First-principles data

Q: What does harmonic transition-state theory on RPBE//rev-vdW-DF2 give for conversion of the ring species cyclo[CCCCHCH(O)CH]* to cyclo[CCCCCH(O)CH]* with release of H* onto Mo(110)?
A: The decadic logarithm of the forward rate coefficient in s⁻¹ at 200 °C is 5.7, the decadic logarithm of the forward rate coefficient in s⁻¹ at 300 °C is 7.0, the decadic logarithm of the forward rate coefficient in s⁻¹ at 400 °C is 7.9 and the log10 of the reverse rate coefficient in s⁻¹ per surface site at 300 °C, for unit coverages of the reacting species is 5.0.

Q: What does harmonic transition-state theory on RPBE//rev-vdW-DF2 give for the reaction SiHF3* → SiF3* + H* on Si-terminated Mo3Si(110)?
A: The decadic logarithm of the forward rate coefficient in s⁻¹ at 200 °C is 13.0, the decadic logarithm of the forward rate coefficient in s⁻¹ at 300 °C is 13.1, the decadic logarithm of the forward rate coefficient in s⁻¹ at 400 °C is 13.1, the log10 of the reverse rate coefficient in s⁻¹ per surface site at 300 °C, for unit coverages of the reacting species is 12.0 and the log10 of the probability of reaction per surface impingement from the gas at 300 °C is -2.7.

Task: estimate the harmonic transition-state theory on rev-vdW-DF2 result for the step from cyclo[C(C(CH2)2)CH(O)CHC(CH)CHCH]* and O* (initial state) to cyclo[C(C(CH2)2)CH(O)CHC(C)CHCH]* and OH* (final state) on the Ru(0001) facet (remark: this method missed its lab check on barriers).
Answer: common logarithm of the rate constant of the forward reaction in s⁻¹ per site, at 200 °C and unit coverages -0.9, common logarithm of the rate constant of the forward reaction in s⁻¹ per site, at 300 °C and unit coverages 1.6, common logarithm of the rate constant of the forward reaction in s⁻¹ per site, at 400 °C and unit coverages 3.4 and log10 of the reverse rate coefficient in s⁻¹ per surface site at 300 °C, for unit coverages of the reacting species 5.3

Task: estimate the harmonic transition-state theory on r2SCAN+rVV10//rev-vdW-DF2 result for dissociation of adsorbed N2H4 into 2 adsorbed NH2 on W(110) (remark: the same calculation in rev-vdW-DF2 missed its lab check on barriers).
Answer: decadic logarithm of the forward rate coefficient in s⁻¹ at 200 °C 10.2, decadic logarithm of the forward rate coefficient in s⁻¹ at 300 °C 10.8, decadic logarithm of the forward rate coefficient in s⁻¹ at 400 °C 11.2, log10 of the reverse rate coefficient in s⁻¹ per surface site at 300 °C, for unit coverages of the reacting species -15.3 and log10 of the probability of reaction per surface impingement from the gas at 300 °C 0.0

Task: estimate the harmonic transition-state theory on optB88-vdW//rev-vdW-DF2 result for the formation of 2 O* from surface-bound O2 on the (111) facet of Rh with CH2CHCH2 already adsorbed at an areal density of 2.0 nm⁻² (1.01 nm² cell) (remark: the same calculation in rev-vdW-DF2 missed its lab check on clean surfaces' barriers).
Answer: decadic logarithm of the forward rate coefficient in s⁻¹ at 200 °C 12.5, decadic logarithm of the forward rate coefficient in s⁻¹ at 300 °C 12.6, decadic logarithm of the forward rate coefficient in s⁻¹ at 400 °C 12.7 and log10 of the reverse rate coefficient in s⁻¹ per surface site at 300 °C, for unit coverages of the reacting species -10.4

Task: estimate the harmonic transition-state theory on RPBE//rev-vdW-DF2 result for the reaction (Cp)* → cyclo[CCHCHCHCH]* + H* on Al/Ir-terminated IrAl(110).
Answer: decadic logarithm of the forward rate coefficient in s⁻¹ at 200 °C 5.5, decadic logarithm of the forward rate coefficient in s⁻¹ at 300 °C 6.9, decadic logarithm of the forward rate coefficient in s⁻¹ at 400 °C 7.9 and log10 of the reverse rate coefficient in s⁻¹ per surface site at 300 °C, for unit coverages of the reacting species 8.0

Q: What does harmonic transition-state theory on r2SCAN+rVV10//rev-vdW-DF2 give for the reaction Co(CH3CH(CH3)NCHCHNC(CH3)CH3)(iPr-dad)* → Co(iPr-dad)* + CH3CH(CH3)NCHCHNC(CH3)CH3* on Al/Co-terminated CoAl(110) (iPr-dad: 1,4-diisopropyl-1,4-diazabutadiene) (remark: the same calculation in rev-vdW-DF2 missed its lab check on barriers; the program warned about an electronic state; the energy of spin polarization is rev-vdW-DF2's; the barrier may be far too high, as the path may not begin at the reactant's lowest pose; the slab's lower magnetic state isn't used)?
A: The decadic logarithm of the forward rate coefficient in s⁻¹ at 200 °C is -4.9, the decadic logarithm of the forward rate coefficient in s⁻¹ at 300 °C is -1.8 and the decadic logarithm of the forward rate coefficient in s⁻¹ at 400 °C is 0.4.

Q: What does harmonic transition-state theory on RPBE//rev-vdW-DF2 give for C2H6(ads) → C2H5(ads) + H(ads) on Si-terminated tetragonal MoSi2(112) (remark: the reactant is unbound in this method, so this means little)?
A: The decadic logarithm of the forward rate coefficient in s⁻¹ at 200 °C is -3.4, the decadic logarithm of the forward rate coefficient in s⁻¹ at 300 °C is -0.9 and the decadic logarithm of the forward rate coefficient in s⁻¹ at 400 °C is 0.9.

Task: estimate the harmonic transition-state theory on optB88-vdW//rev-vdW-DF2 result for the loss of one H atom from adsorbed CoH(PF3) to the Co(0001) surface, leaving Co(PF3)* and H* (remark: the same calculation in rev-vdW-DF2 missed its lab check on barriers; a ligand is bound by another atom than usual).
Answer: decadic logarithm of the forward rate coefficient in s⁻¹ at 200 °C 12.4, decadic logarithm of the forward rate coefficient in s⁻¹ at 300 °C 12.6 and decadic logarithm of the forward rate coefficient in s⁻¹ at 400 °C 12.7

Q: What does harmonic transition-state theory on RPBE//rev-vdW-DF2 give for the loss of one Cl atom from adsorbed IrCl2 to the Ir(111) surface, leaving IrCl* and Cl* (remark: a bond is so stretched that an adsorbate may be little more than its pieces)?
A: The decadic logarithm of the forward rate coefficient in s⁻¹ at 200 °C is 10.9, the decadic logarithm of the forward rate coefficient in s⁻¹ at 300 °C is 11.2 and the decadic logarithm of the forward rate coefficient in s⁻¹ at 400 °C is 11.4.

Q: What does harmonic transition-state theory on RPBE//rev-vdW-DF2 give for dissociation of adsorbed SiH3OC(CH3)(CHC(CH3)(O)) into adsorbed SiH2OC(CH3)(CHC(CH3)(O)) and an adsorbed H atom on the Co/Si-terminated (100) surface of CoSi (remark: a lower, chelated state may have been missed; it probably has a faster way to split)?
A: The decadic logarithm of the forward rate coefficient in s⁻¹ at 200 °C is 12.0, the decadic logarithm of the forward rate coefficient in s⁻¹ at 300 °C is 12.2 and the decadic logarithm of the forward rate coefficient in s⁻¹ at 400 °C is 12.4.

Task: estimate the harmonic transition-state theory on r2SCAN+rVV10//rev-vdW-DF2 result for loss of one H atom from adsorbed CH3CH2CH3 to the surface, forming CH3CH2CH2* and H*, on Al-terminated Al3Ta(110) (remark: the same calculation in rev-vdW-DF2 missed its lab check on barriers).
Answer: decadic logarithm of the forward rate coefficient in s⁻¹ at 200 °C -4.8, decadic logarithm of the forward rate coefficient in s⁻¹ at 300 °C -1.9, decadic logarithm of the forward rate coefficient in s⁻¹ at 400 °C 0.1, log10 of the reverse rate coefficient in s⁻¹ per surface site at 300 °C, for unit coverages of the reacting species 3.7 and log10 of the probability of reaction per surface impingement from the gas at 300 °C -14.6